Calculated properties

[DFT (r2SCAN)] hexagonal Ti3C2Bi [No. 194]: volume-normalized absorption cross section of a small nanosphere in water (400–700 nm) = 15 μm²/μm³, volume-normalized absorption cross section of a small nanosphere in water (700–1350 nm) = 5.9 μm²/μm³
[DFT (r2SCAN)] orthorhombic Sc5Ni2 [No. 72]: volume-normalized absorption cross section of a small nanosphere in water (400–700 nm) = 15 μm²/μm³, volume-normalized absorption cross section of a small nanosphere in water (700–1350 nm) = 5.0 μm²/μm³
[DFT (r2SCAN)] orthorhombic SrAuSn [No. 62]: volume-normalized absorption cross section of a small nanosphere in water (400–700 nm) = 15 μm²/μm³, volume-normalized absorption cross section of a small nanosphere in water (700–1350 nm) = 6.2 μm²/μm³
[DFT (r2SCAN)] tetragonal LaRh2SnGe [No. 129]: volume-normalized absorption cross section of a small nanosphere in water (400–700 nm) = 19 μm²/μm³, volume-normalized absorption cross section of a small nanosphere in water (700–1350 nm) = 6.3 μm²/μm³
[DFT (r2SCAN)] trigonal Sc4Pt2Cu3 [No. 164]: volume-normalized absorption cross section of a small nanosphere in water (400–700 nm) = 25 μm²/μm³, volume-normalized absorption cross section of a small nanosphere in water (700–1350 nm) = 4.9 μm²/μm³
[DFT (r2SCAN)] orthorhombic Ni6Cu5Si [No. 65]: volume-normalized absorption cross section of a small nanosphere in water (400–700 nm) = 21 μm²/μm³, volume-normalized absorption cross section of a small nanosphere in water (700–1350 nm) = 4.1 μm²/μm³
[DFT (r2SCAN)] CaNi3B2 [P6422]: volume-normalized absorption cross section of a small nanosphere in water (400–700 nm) = 20 μm²/μm³, volume-normalized absorption cross section of a small nanosphere in water (700–1350 nm) = 5.7 μm²/μm³
[DFT (r2SCAN)] NiIr3Ge4 [Pm]: volume-normalized absorption cross section of a small nanosphere in water (400–700 nm) = 12 μm²/μm³, volume-normalized absorption cross section of a small nanosphere in water (700–1350 nm) = 4.9 μm²/μm³
[DFT (r2SCAN)] monoclinic Hf6GeAs3P2 [No. 12]: volume-normalized absorption cross section of a small nanosphere in water (400–700 nm) = 15 μm²/μm³, volume-normalized absorption cross section of a small nanosphere in water (700–1350 nm) = 7.2 μm²/μm³
[DFT (r2SCAN)] trigonal LaGaSi2 [No. 164]: volume-normalized absorption cross section of a small nanosphere in water (400–700 nm) = 12 μm²/μm³, volume-normalized absorption cross section of a small nanosphere in water (700–1350 nm) = 5.4 μm²/μm³
[r2SCAN+rVV10] rhombohedral TlEuS2 [No. 166]: volume-normalized absorption cross section of a small nanosphere in water (400–700 nm) = 3.1 μm²/μm³, volume-normalized absorption cross section of a small nanosphere in water (700–1350 nm) = 14 μm²/μm³
[DFT (r2SCAN)] Sr2Pd2Sn3 [C2/m]: volume-normalized absorption cross section of a small nanosphere in water (400–700 nm) = 21 μm²/μm³, volume-normalized absorption cross section of a small nanosphere in water (700–1350 nm) = 6.8 μm²/μm³